Computed values

Calculations on B1 indium nitride (uniaxially strained by -3% along [110]) with GGA-PBEsol yield a density of states N(E) averaged over approximately EF ± 0.2 eV of 0.010 states/eV per atom, a strain energy per atom of 10.31 meV atom⁻¹ and an axial stress under uniaxial loading (tensile positive) of -8.984 GPa. Calculations on CeZrPd2Sb2 (P-3m1) with MACE-MPA-0 (machine-learned potential) (remark: not the ground state) yield a V/N of 22 Å³ per atom. Calculations on Mg2ZrTaN4 (P2/m) with SevenNet-0 (machine-learned potential) yield a modulus of rigidity (Hill average) of 90.57 GPa, a Young's modulus (Voigt–Reuss–Hill average) of 236.0 GPa, a Voigt-Reuss-Hill Poisson ratio ν_VRH of 0.303, a longitudinal sound velocity vl (polycrystalline) of 6.749 km s⁻¹, an aggregate shear-wave velocity VS of 3.590 km s⁻¹ and a Debye temperature (elastic) of 534.9 K. With HSE, we obtain for cubic Au2AgZn (Fm-3m, #225) (external pressure of 16 GPa) a lowest q = 0 optical phonon frequency ν_opt (minus sign if imaginary) of 112.4 cm^-1. With r²SCAN, we obtain for tetragonal BaMgTe2 (P4/mmm, #123) a V/N of 37 Å³ per atom. Calculations on tetragonal NbAu3 (P4/nmm, #129) with AM05 yield a density of states N(E) averaged over approximately EF ± 0.2 eV of 0.755 states/eV per atom. With GGA-PBEsol, we obtain for Ru2SiGe3 (P3m1) (on the lattice of Sn2SiGe3) (remark: doubtful: a control may not isolate what it is meant to, or may not be quite as described) a ρλ along the c-axis of 657.9 10⁻¹⁶ Ω m². Calculations on cubic YLaAl4 (F-43m, #216) (lattice fixed to that of YScAl4) with r²SCAN yield a density of states N(E) averaged over approximately EF ± 0.2 eV of 0.605 states/eV per atom.